Simulation summary

DFT (r2SCAN) predicts that Ti2Ru2PtTe in I4/mmm has a shear modulus of 25 GPa and a Young's modulus of 64 GPa. DFT (r2SCAN) predicts that Li2Mo3S4 in P1 has a shear modulus of 38 GPa and a Young's modulus of 98 GPa. DFT (r2SCAN) predicts that tetragonal Ca10Sr4NaB5N15 in P4/m has a shear modulus of 17 GPa and a Young's modulus of 47 GPa. DFT-PBEsol gives Ti3BN in Cmcm a shear modulus of 127 GPa and a Young's modulus of 318 GPa. DFT (r2SCAN) gives monoclinic Al3Y5Sr3Ba4SiO18N2 in Pm a shear modulus of 75 GPa and a Young's modulus of 185 GPa. DFT (r2SCAN) gives MnBeZn14Ge16As24P8 in P1 a shear modulus of 46 GPa and a Young's modulus of 114 GPa. r2SCAN+rVV10 predicts that 6H-boron nitride has a shear modulus of 405 GPa and a Young's modulus of 906 GPa. Experiment gives BN (cubic, F-43m) a shear modulus of 409 GPa. Experiment gives BN (hexagonal, P63/mmc) a Young's modulus of 33.8 GPa (ceramic, 298 K, hot-pressed, perpendicular to pressing direction). DFT (r2SCAN) predicts that tetragonal HfScSb in P4/nmm has a shear modulus of 41 GPa and a Young's modulus of 108 GPa.